Calculated properties

r2SCAN+rVV10 predicts that polar orthorhombic (Pca21) HfO2 with N on 3.12% of the anion sites and compensating vacancies on 1.56% of the O sites ((001) film at 0% biaxial strain, Hf32O61N2 cell, uniform polarization reversal with the polar and spacer layers swapping roles) (remark: not checked against measurements) has a transition-state energy for polarization switching, relative to the initial polar state of 75.8 meV per formula unit, a ΔE between final and initial polarization states, E_final − E_initial, with dopants kept on their original sites of 31.8 meV per formula unit and a spontaneous polarisation along c, taken as half the switched charge of 52.0 μC cm⁻².

transition-state theory with Eckart tunneling on PW6B95-D3(BJ)//ωB97X-D3(BJ) predicts that gas-phase ligand exchange between SiBr4 and Ga(CH3)3 to form SiBr3CH3 and Ga(CH3)2Br (remark: not checked against measurements) has a log10(k∞/cm³ molecule⁻¹ s⁻¹) at 100 °C of -29.3, a log10(k∞/cm³ molecule⁻¹ s⁻¹) at 200 °C of -26.3, a log10(k∞/cm³ molecule⁻¹ s⁻¹) at 300 °C of -24.3 and a log10(k∞/cm³ molecule⁻¹ s⁻¹) at 400 °C of -22.9.

PBEsol on r2SCAN geometries gives vacancy-mediated migration of manganese in VN (P-6m2, No. 187) (on V's site, paired with a vacancy of V, rich limits set by the pure elements or spontaneous vacancies, ignoring other compounds) (remark: the same calculation in r2SCAN missed its lab check; diffusion in real samples may be far faster) an Ea for diffusion, equilibrium cv, V-rich of 7.34 eV and an Ea for diffusion, equilibrium cv, N-rich of 4.58 eV.

HSE06 hybrid DFT gives the In_Ga–N_i pair in wurtzite GaN (net spin 1 μB at charge 0 and 0 μB at charge -1) (remark: the pair isn't bound at some charges; such energies were too low in their lab check) a vertical electron photoionization energy of the defect in charge state -1 of 1.44 eV and a vertical emission energy for radiative hole capture at charge state -1 of 1.78 eV.

r2SCAN meta-GGA gives the Zr_Si–H_i pair in alpha-quartz SiO2 (net spin 1 μB at charge 0 and 0 μB at charge -1, in a metastable form at charge -1) (remark: one charge is never the lowest (negative U)) an offset ΔQ of the potential energy curve minima for charge states 0 and -1 of 9.73 amu^½ Å and a maximum displacement of any atom between the q = 0 and q = -1 geometries of 1.31 Å.

ωB97M-V/SMD//B3LYP-D4 with no outer waters and a literature proton hydration energy predicts that the reaction [Pt(C2H8N2)(H2O)2]²⁺ ⇌ [Pt(C2H8N2)(OH)(H2O)]⁺ + H⁺ in aqueous solution (ligand, in any protonation state: ethylenediamine) (remark: this method missed its lab check; the method's mean absolute error on like measurements is 4.1 log units) has a pKa (25 °C) of 1.8 and a standard Gibbs free energy of reaction at 25 °C of 10.2 kJ mol⁻¹.

HSE06 on r2SCAN geometries predicts that an O atom (bonded to 2 Ga and 1 Zn; 2.56 Å from the defect) at an O vacancy holding two H (charge 0; as two H on metals; the missing O was bonded to 2 In, 1 Ga and 1 Zn; nearest metals In at 2.0 Å, Ga at 2.3 Å, Zn at 2.6 Å, In at 2.6 Å and Zn at 3.5 Å) in amorphous InGaZnO4 of low density (4.75 g/cm³) (remark: such values missed their lab check; a learned potential made the glass; includes a lasting rearrangement of the glass) has a ¹⁷O NMR quadrupolar coupling parameter C_Q of 5.20 MHz.

a mean-field microkinetic model on RPBE//rev-vdW-DF2 (worse than guessing on published processes) gives thermal atomic layer deposition of copper on the Cu(111) surface using [Cu(iPr-amd)]2 followed by Si2H6 (doses: 10 Pa for 2 s then 100 Pa for 10 s, with 5 s purges, iPr-amd: N,N'-diisopropylacetamidinate) (remark: this model missed its lab check; the precursor already loosens a ligand as it lands; the model has no sink for the precursor's carbon, so any that stays limits growth; no growth of Cu, with solid C favoured; that may be false, as this functional puts deposition too far uphill) a net Cu GPC at 400 °C of 0.00 atoms/nm².

r2SCAN meta-GGA predicts that Mg on Si's site at the Si core of the basal 90° Shockley partial in SiC (P63mc) (4H polytype, Burgers vector 1/3⟨1-100⟩, line along ⟨11-20⟩, glide plane (0001), core structure: glide set, with the double-period reconstruction, one defect per 12.3 Å of line) has a shortest bond length of Mg at the dislocation core in the 0 charge state of 2.04 Å, a Loewdin partial charge of the magnesium atom at the dislocation core, for overall defect charge 0 of 1.57 e, a distance r from the core center, most stable site, charge state 0 of 0.6 Å and an excess Voronoi volume, in the undecorated dislocation core, of the lowest-energy site for defect charge 0 of 11.1 %.

LAK on r2SCAN geometries gives an H atom (neighbours In at 1.79 Å (which has 4 O), In at 2.10 Å (5 O); nearest O at 2.51 and 2.58 Å) at an O vacancy holding two H (charge 0; as two H on metals; the missing O was bonded to 4 In; nearest metals In at 2.1 Å, In at 2.2 Å, In at 2.5 Å, In at 2.5 Å and Ga at 3.6 Å) in amorphous multicomponent oxide with In, Ga and Zn cations in a mole ratio of 3:1:2 (remark: such values missed their lab check, which had only other elements; a learned potential made the glass) a ²H QCC (C_Q) of 0.056 MHz and a quadrupole asymmetry parameter η of 0.27.

LAK on r2SCAN geometries gives an O atom (bonded to 2 In and 2 Zn at 2.01 to 2.23 Å) in amorphous InZnO_x (In/Zn = 1/2) (defect-free, quenched sample 4) (remark: such values missed their lab check; a learned potential made the glass) a ¹⁷O NMR quadrupolar coupling parameter C_Q of -2.19 MHz.

a mean-field microkinetic model on optB88-vdW//rev-vdW-DF2 (worse than guessing on published processes) predicts that thermal ALD of CoSi2 on Si-terminated CoSi2(111) from Co(CH2CHCH2)(CO)3, then SiH3CH3 (doses: 10 Pa for 2 s then 100 Pa for 10 s, with 5 s purges) (remark: this model missed its lab check; growth from the precursor alone may be false; the model has no sink for the precursor's carbon, so any that stays limits growth; unlimited, CVD-like growth from an endless supply of gas, with solid C favoured; the amount may depend on the film's assumed reach) has a net Co GPC at 400 °C of 24 atoms/nm² and a net Si GPC at 400 °C of 49 atoms/nm².

r2SCAN on HSE06 geometries gives the Zr_Y–Va_Y pair in bixbyite Y2O3 (charge -1, spin 1/2, on the Y site with 6 O at a mean 2.28 Å and the Y site with 6 O at a mean 2.28 Å, about C1 symmetry, nucleus: Y with 6 O at 2.23 to 2.32 Å, 2.3 Å from the atom with the most spin) (remark: this charge is never the stable one) an atomic spin population (Voronoi partitioning) of -0.008 electrons.

RPBE//rev-vdW-DF2 predicts that the reaction SiHCl3* → SiHCl2* + Cl* on Si-terminated tetragonal WSi2(112) precovered with 4.8 CH3 per nm² (1.24 nm² cell) (remark: the barrier may be too high, as the path starts above the reactants' lowest state; the layer rearranges into a higher form than its reference, and a lower one may exist) has a transition-state energy referenced to the vapor-phase reactant of 2.81 eV and a transition-state energy relative to that on the clean surface, both referenced to the gas phase of 1.91 eV.

optB88-vdW//rev-vdW-DF2 predicts that the reaction Al(CH3CH(CH2)CH3)2(Cp)* → Al(CH3CH(CH2)CH3)2* + (Cp)* on Al/Co-terminated CoAl(110) (remark: the same calculation in rev-vdW-DF2 missed its lab check; an adsorbate's ring lies on the surface, and has nearly left its metal; the barrier may be too low, as DFT didn't follow the whole path) has an ETS − EIS, with the adsorbed reactant as initial state of 0.53 eV.

r2SCAN meta-GGA predicts that an O atom (bonded to 2 In and 2 Zn; 3.76 Å from the defect) at interstitial H (charge +1; as a hydroxyl; nearest metals Zn at 2.3 Å, Zn at 2.5 Å, Zn at 2.5 Å, Zn at 2.5 Å and In at 2.6 Å) in amorphous InZnO_x (In/Zn = 1/3) (remark: not checked against measurements; a learned potential made the glass; without the cell's charged background, about 0.2 eV higher per unit of positive charge; with the core hole its sign may differ) has an initial-state contribution to the O 1s binding energy shift from the average over O atoms in the defect-free film of -0.52 eV and an initial-state oxygen 1s core-electron binding energy minus that of the same atom without the defect of 0.09 eV.